With r²SCAN+rVV10, we obtain for BuPO3H2 adsorbed on TiN(111), with a full layer of O in the places of the next N (coverage 0.68 per nm², intact) (remark: an idealized termination; at best metastable, as a reacted form is lower in r2SCAN+rVV10; a bond of the surface opens) a shortest O-Ti bond length between adsorbate and surface of 1.91 Å, a d_min(H···O) of O-H···O hydrogen bonds, adsorbate H to acceptor of 1.44 Å, a largest change in d(O–H) from the free to the adsorbed molecule of 0.090 Å, a largest change in d(P–O) from the free to the adsorbed molecule of 0.073 Å and a largest change in d(P–C) from the free to the adsorbed molecule of -0.013 Å.
With RPBE, we obtain for O2 on clean C54-TiSi2(001) (coverage 0.64 per nm², intact) (remark: the thin slab distorts; the surface is metastable, as it has a lower form; at best metastable, as a reacted form is lower in r2SCAN+rVV10) a shortest O-Ti bond length between adsorbate and surface of 1.92 Å.
With r²SCAN+rVV10, we obtain for O2/anatase-TiO2(101), clean surface (coverage 0.86 per nm², intact) a shortest O-Ti bond length between adsorbate and surface of 2.59 Å and a largest Δd(O-O) on adsorption of 0.001 Å.